{"compound": "reaction Rh(acac)(cod)* → Rh(cod)* + acac* on Rh(111) precovered with 11.4 Al per nm²", "system": "1.57 nm² cell, acac: acetylacetonate, cod: 1,5-cyclooctadiene", "method": "RPBE//rev-vdW-DF2", "remark": "a bond is so stretched that an adsorbate may be little more than its pieces; the layer has a lower arrangement that the search missed; the search may have missed a lower arrangement of the layer; the top lies below the separated reactants or products", "reaction barrier measured from the adsorbed reactant [eV]": -0.01}
{"compound": "reaction Me-amd* → CH3NC(CH3)NCH2* + H* on Ru(10-15) precovered with 3.0 O per nm²", "system": "1.35 nm² cell, Me-amd: N,N'-dimethylacetamidinate", "method": "r²SCAN+rVV10//rev-vdW-DF2", "remark": "the same calculation in rev-vdW-DF2 missed its lab check on clean surfaces' barriers", "reaction barrier measured from the adsorbed reactant [eV]": 0.59, "reverse barrier height, Eb,rev, from products at infinite separation on the surface [eV]": 0.71, "coverage-induced shift of the transition-state energy from its clean-surface value, both relative to the gas phase [eV]": 0.27}
{"compound": "reaction Ir(cyclo[CCH2CH2CHCHCH2CH2CH])(MeCp)* → Ir(MeCp)* + cyclo[CCH2CH2CHCHCH2CH2CH]* on Ir(111) precovered with 5.0 O per nm²", "system": "slab cell with a surface area of 1.61 nm²", "method": "RPBE//rev-vdW-DF2", "remark": "an adsorbate's ring lies on the surface, and has nearly left its metal; only an estimate, as no saddle converged", "reaction barrier measured from the adsorbed reactant [eV]": 2.07}